{"compound": "Zr6GaSn", "space_group": "P-6m2", "system": "-3% biaxial strain in the (0001) plane", "method": "GGA-PBE", "remark": "doubtful: the average over energy may be far from the value at the Fermi level itself, and can even change the other way", "electronic DOS in a window of about ±0.2 eV centered on the Fermi energy [states/eV per atom]": 0.629}